| Crystal | Symmetry | Functional | Remark | Result |
|---|---|---|---|---|
| CdZnBeS₂Se | #4 | DFT-PBEsol | - | direction-averaged hole mass mh (harmonic mean) 0.382 m₀; Hill shear modulus 31.42 GPa; modulus of elasticity (Hill average) 82.45 GPa; highest zone-center phonon frequency of the computed cell 550.5 cm^-1; mixing energy relative to Be₂CdS₂Se and Zn₂CdS₂Se in the Cmc21 structure 2.365 meV atom⁻¹; ν (Hill average) 0.312 |
| SrLiNaSiO₄ | #82 | optB88-vdW | - | direction-averaged hole mass mh (harmonic mean) 5.856 m₀; highest zone-center phonon frequency of the computed cell 844.4 cm^-1; mixing energy relative to Li₂SrSiO₄ and Na₂SrSiO₄ in the I4̄2m structure -14.74 meV atom⁻¹ |
| MgCs₂I₄ | #139 | vdW-DF-C09 | - | direction-averaged hole mass mh (harmonic mean) 1.095 m₀ |
| TaFeSrBaO₆ | #216 | LDA+U | not the ground state; doubtful | direction-averaged hole mass mh (harmonic mean) 0.681 m₀ |
| CaCu2Te2 | P-3m1 | BEEF-vdW | - | direction-averaged hole mass mh (harmonic mean) 0.243 m₀ |
| ordered AgBa₀.₅Sr₀.₅Sb | #115 | DFT (LDA) | doubtful | direction-averaged hole mass mh (harmonic mean) 0.227 m₀ |
| Ga₂Ge₂O₇ | #12 | DFT (LDA) | - | direction-averaged hole mass mh (harmonic mean) 1.924 m₀ |
| MgCa₂Se₃ | #164 | DFT-PBEsol | - | direction-averaged hole mass mh (harmonic mean) 0.388 m₀; Hill shear modulus 35.03 GPa; modulus of elasticity (Hill average) 86.97 GPa; c11 99.45 GPa; c12 32.56 GPa |
| Ti₂Ge₃C₅ | #160 | DFT-r2SCAN | - | direction-averaged hole mass mh (harmonic mean) 0.494 m₀ |
| V₂YLaO₈ | #119 | r2SCAN+D3(BJ) | doubtful | direction-averaged hole mass mh (harmonic mean) 1.565 m₀ |
| CdAg₂SiS₂Se₂ | #42 | LAK | - | direction-averaged hole mass mh (harmonic mean) 0.790 m₀ |
| Ba3SrSn2Te6 | Cm | DFT-r2SCAN | doubtful | direction-averaged hole mass mh (harmonic mean) 0.547 m₀ |
| NiPtHf₂Ge₂ | #160 | DFT-r2SCAN | - | direction-averaged hole mass mh (harmonic mean) 0.505 m₀ |
| ordered Hf₀.₇₅Zr₀.₂₅O₂ | #10 | DFT-PBEsol | - | direction-averaged hole mass mh (harmonic mean) 2.053 m₀; Hill shear modulus 100.8 GPa; modulus of elasticity (Hill average) 262.1 GPa; ν (Hill average) 0.300; polycrystalline longitudinal elastic wave velocity vl 6.511 km s⁻¹ |
| PdRb₂F₃Cl | #38 | r2SCAN+D3(BJ)-ATM | doubtful | direction-averaged hole mass mh (harmonic mean) 2.107 m₀ |
| ordered Hg₀.₇₅Zn₀.₂₅S | #160 | DFT-r2SCAN | doubtful: the gap is so narrow that the bands may be inverted | direction-averaged hole mass mh (harmonic mean) 0.087 m₀ |